Calculated properties

pristine (010) facet of Pnma NiSi (smallest lattice constant b), surface Ni atom (bonded to 4 Si, and to Cl of the adsorbate; 0.2 Å above the adsorbate-free surface's top heavy atom) beside intact adsorbed TiCl4, coverage 0.89 × 10¹⁴ cm⁻²
functional: r2SCAN ΔSCF on r2SCAN+rVV10 geometries
remark: its lab check passed, but had no case like this; the thin slab distorts; the surface is metastable, as it has a lower form; may be in another magnetic state; at best metastable, as a reacted form is lower
XPS chemical shift of Ni 2p3/2 from the substrate component: -0.73 eV
Ni 2p3/2 XPS shift due to initial-state effects, measured from the substrate's own peak: -0.70 eV
final-state contribution to the Ni 2p3/2 core-level shift relative to the substrate peak: -0.03 eV